Simulation summary

At the DFT-HSE06 level, a neutral P vacancy (next to 4 Mn) in La2Mn3RhP4 in P-4m2 (30-atom cell, from the pure elements) (remark: doubtful: it includes the strain energy of another functional's geometry) shows a defect formation energy of -10.07 eV. At the DFT-HSE06 level, the neutral tin vacancy in BeCdSn2As4 in I-42m (32-atom host supercell, chemical potentials taken from the elemental phases) (remark: doubtful: it includes the strain energy of another functional's geometry) shows a defect formation energy of 4.55 eV. At the PET-OMat-S (machine-learned potential) level, neutral antisite sulfur on the platinum sublattice (next to 1 S and 5 Se) in a sheet of Pt2SSe3 (24-atom host supercell, chemical potentials taken from the elemental phases) shows a defect formation energy of 2.45 eV. At the DFT-PBEsol level, neutral antisite niobium on the titanium sublattice in Ti4Nb4Zn in I4/mmm (27-atom host supercell, chemical potentials taken from the elemental phases) shows a defect formation energy of 0.00 eV. At the DFT-PBEsol level, the neutral silicon vacancy in Sr2CaPt7Si2 in C2/m (36-atom host supercell, chemical potentials taken from the elemental phases) shows a defect formation energy of 1.84 eV. At the SCAN level, the neutral niobium vacancy in Nb2BGe in P63/mmc (32-atom host supercell, chemical potentials taken from the elemental phases) (remark: doubtful: it includes the strain energy of another functional's geometry) shows a defect formation energy of 4.75 eV. According to DFT-r2SCAN, the neutral palladium vacancy (next to 10 Pd and 2 Pt) in PtPd8 in I4/mmm (27-atom simulation cell, Pd-rich chemical potentials) has a defect formation energy of 1.30 eV. At the DFT-HSE06 level, the neutral zirconium vacancy (site 2 of 2) in zirconium oxide in C2/m (36-atom simulation cell, O-rich chemical potentials) (remark: doubtful: two programs disagree under PBEsol) shows a defect formation energy of 7.04 eV. At the DFT-HSE06 level, the neutral gallium vacancy (next to 2 As and 2 P) in Ga3Al4P2As5 in I-4m2 (28-atom host supercell, chemical potentials taken from the elemental phases) (remark: doubtful: it includes the strain energy of another functional's geometry) shows a defect formation energy of 4.88 eV. At the r2SCAN+D3(BJ) level, neutral antisite tellurium on the sulfur sublattice (site 5 of 7) in Mo4S7Te in Cm (24-atom host supercell, chemical potentials taken from the elemental phases) shows a defect formation energy of 1.21 eV. At the MACE-MPA-0 (machine-learned potential) level, the neutral silicon vacancy in Ta2RuCoSi2 in R-3m (24-atom host supercell, chemical potentials taken from the elemental phases) shows a defect formation energy of 1.88 eV. According to DFT-HSE06, a neutral Cs vacancy in CsH6AsC2Se2 in C2/c (48-atom cell, from the pure elements) (remark: doubtful: it includes the strain energy of another functional's geometry) has a defect formation energy of 4.24 eV. At the DFT-PBEsol level, neutral antisite thallium on the lead sublattice in Tl2PbHfSe4 in C2/c (32-atom host supercell, chemical potentials taken from the elemental phases) shows a defect formation energy of 0.82 eV. At the r2SCAN+rVV10 level, the neutral boron vacancy in BaAg2BSe4 in I-42m (32-atom host supercell, chemical potentials taken from the elemental phases) shows a defect formation energy of 2.53 eV. At the SevenNet-l3i5 (machine-learned potential) level, neutral antisite gallium on the indium sublattice in InGaB2As4 in P1 (32-atom host supercell, chemical potentials taken from the elemental phases) shows a defect formation energy of -0.47 eV. At the DFT-r2SCAN level, a neutral Bi vacancy in Y5Ni2Bi in Fmmm (32-atom cell, from the pure elements) shows a defect formation energy of 3.22 eV. According to PET-OMat-S (machine-learned potential), neutral antisite scandium on the platinum sublattice (5-fold site) in Sc2Pt3CuSi4 in P-4m2 (40-atom host supercell, chemical potentials taken from the elemental phases) has a defect formation energy of 3.22 eV. At the DFT-r2SCAN level, the neutral magnesium vacancy in MgMn2Pd5 in I4/mmm (32-atom host supercell, chemical potentials taken from the elemental phases) shows a defect formation energy of 2.86 eV. At the OFR2 level, the neutral tungsten vacancy in YWO4 in C2/c (24-atom host supercell, chemical potentials taken from the elemental phases) (remark: doubtful: it includes the strain energy of another functional's geometry) shows a defect formation energy of 5.02 eV. At the PET-MAD-S 1.6 (machine-learned potential) level, neutral antisite tungsten on the molybdenum sublattice (next to 8 Mo) in WMo8 in I4/mmm (27-atom simulation cell, W-rich chemical potentials) shows a defect formation energy of -0.01 eV. At the DFT (LDA) level, the neutral indium vacancy (next to 2 As and 2 P) in In5N2PAs2 in Imm2 (30-atom host supercell, chemical potentials taken from the elemental phases) (remark: doubtful: it includes the strain energy of another functional's geometry) shows a defect formation energy of 3.22 eV. At the DFT-r2SCAN level, the neutral oxygen vacancy (4-fold site) in BaNiSe2O8 in R-3 (36-atom host supercell, chemical potentials taken from the elemental phases) shows a defect formation energy of 1.50 eV. At the DFT-r2SCAN level, the neutral magnesium vacancy (site 3 of 3) in Mg3CdZn2Se6 in Cm (36-atom host supercell, chemical potentials taken from the elemental phases) shows a defect formation energy of 5.45 eV. According to PET-OMAD-S+D3(BJ) (machine-learned potential), the neutral indium vacancy (site 4 of 4) in In8As7Sb in R3 (32-atom host supercell, chemical potentials taken from the elemental phases) has a defect formation energy of 1.73 eV.